First-principles data

otherwise hydrogen-covered silicon (110) face, band of the symmetric Ge-H stretch of GeH3 bonded to Ge (one mode per cell) at the reacting site after the step Ge2H6(g) → Ge2H5* + H* (at two bonded surface atoms (bare Si and bare Si)), cell area 1.3 nm²
functional: rev-vdW-DF2
remark: not checked against measurements; the product may have lower forms
infrared intensity per cell for polarization perpendicular to the surface: 32 km/mol

amorphous SiO2 with 4.1 OH per nm², band of the rock of CH3 bonded to C (mixed with the twist of CH2 bonded to C and Si; wag of CH2 bonded to C and Si; the higher in wavenumber of 2 such; one mode per cell) at the reacting site before the step O-H* + O-Si(nPr)Cl2* → (O)2Si(nPr)Cl* + HCl (earlier: Si(nPr)Cl3 binds at O-H and loses Cl as HCl), 1.5 nm² cell
functional: rev-vdW-DF2
remark: not checked against measurements; one small patch, and a learned potential made the glass
infrared intensity per cell for polarization perpendicular to the surface: 0.0 km/mol

NH$_{2}$/NH-terminated β-Si$_{3}$N$_{4}$(0001) (6.0 NH$_{2}$ nm⁻², 6.0 NH nm⁻²), band of the symmetric N-H stretch of NH2 bonded to Si (one mode per cell) at the reacting site after the step N-H* + Hf(NMe2)4 → N-Hf(NMe2)3* + HNMe2, cell area 1.5 nm²
functional: DFT (PBEsol)
remark: not checked against measurements; the product may have lower forms
infrared intensity per cell for polarization perpendicular to the surface: 1.3 km/mol